First-principles data

When Cd replacing In (site 2 of 2) in IrIn8O8 (space group I4/mmm, no. 139) (site fraction 1/16) is calculated with MACE-MPA-0 (machine-learned potential), the substitution energy is 1.04 eV.
When the (001) surface plane of Ta4NbC4 (space group I4/m, no. 87) (d_slab = 4.4 Å) is calculated with DFT (LDA), the density of states within about 0.2 eV of the Fermi level is 0.502 states/eV per atom.
When Ga replacing Al (site 3 of 4) in Ru4Cu3Al7 (space group P4/mmm, no. 123) (dopant: Ga, 14.3%) is calculated with hybrid DFT (HSE06), the density of states within about 0.4 eV of the Fermi level is 0.224 states/eV per atom.
When a neutral Al-site vacancy (6-fold site) in Al2O3 (space group P63/mmc, no. 194) (Al-rich case, periodic cell with 40 atoms) is calculated with MACE-MPA-0 (machine-learned potential), the formation energy is 10.37 eV.
We ran DFT (r2SCAN) on Ni replacing Au in L12 AuCu3 (site fraction 1/8) and found that its lattice constant a is 3.713 Å, its mean distance from the doped site to its 12 nearest neighbours is 2.554 Å and its change in volume per atom is -1.855 %.
We ran vdW-DF3-opt2 on a (11-20)-oriented film of ordered Cs1.5Rb1.5Bi (approx. thickness 10 Å, K instead of the outermost Cs) and found that its work function is 2.81 eV.
We ran hybrid DFT (HSE06) on Ni replacing Cu in Pt7Cu (space group Fm-3m, no. 225) (site fraction 1/4) (remark: doubtful) and found that its net spin moment of the cell is 13.63 μB.
We ran DFT-PBEsol on the (010) surface plane of ordered SnSe0.25Te0.75 (space group P2/c, no. 13) (d_slab = 8.8 Å) and found that its mean distance to the nearest neighbour is 2.896 Å, its distance between the film's outermost nuclei is 6.763 Å and its shortest distance between two atoms is 2.778 Å.
When a neutral Ni-site vacancy in TaNi4P2 (space group P42/mnm, no. 136) (28-atom host supercell, chemical potentials taken from the elemental phases) is calculated with SOGGA (remark: doubtful: it includes the strain energy of another functional's geometry), the formation energy is 1.25 eV.
We ran DFT-PBEsol on ZrTa2Nb3 (space group P4/mmm, no. 123) (remark: without LO-TO splitting) and found that its highest zone-center phonon frequency is 191 cm⁻¹.
When the (110) surface plane of Pt4Ni (space group I4/m, no. 87) (d_slab = 4.3 Å) is calculated with DFT (LDA) (remark: doubtful: it includes the strain energy of another functional's geometry), the surface energy is 2.99 J/m².
When Co2AgCu (space group I4/mmm, no. 139) is calculated with BEEF-vdW, the density of states within about 0.4 eV of the Fermi level is 1.082 states/eV per atom, the spin polarisation near the Fermi level is -73.67 % and the largest spin moment on one atom is 1.761 μB.